Formula, Case, Functional, Remark, Result
H-terminated Si(100)-(2×1) (one H per dimer atom), "etch step (*O)2(*SiH)SiH + H(g) → (*O)(*SiH)SiH• + *OH (H• breaking the Si-O back bond, from the O side; O inserted in two of its back bonds), 1.18 nm² cell", HSE06-D3(BJ)//r2SCAN+rVV10, "its k-points omit Γ, so the gap may be too wide", "calculated initial thin-slab band gap including surface states 2.23 eV; E_HOMO − E_vac of the slab before reaction -5.53 eV; energy of the lowest unoccupied state of the initial slab, referenced to vacuum -3.29 eV; calculated electronic gap of the thin product slab (surface states included, no gas-phase products present) 1.94 eV; position of the slab's highest occupied electronic level after the step and loss of any gaseous product (vacuum level set to zero) -5.40 eV; vacuum-referenced energy of the slab's lowest unoccupied state after reaction and desorption of any volatile product -3.46 eV"
amorphous SiO2 with 4.1 Si-CH3 per nm², "etch step (*O)3Si(CH3) + HF(g) + NH3(g) → (*O)2SiF(CH3) + *OH + NH3(g) (HF breaking the Si-O back bond, with NH3 as the proton's relay), at the Si that starts bonded to O at 1.61, O at 1.64, O at 1.66 and C at 1.84 Å, whose 1.66 Å bond breaks, 1.45 nm² cell", r2SCAN+rVV10, may include the release of crowding strain; one patch of a glass that a learned potential made; one site of one small amorphous model, "calculated electronic gap of the thin product slab (surface states included, no gas-phase products present) 5.85 eV"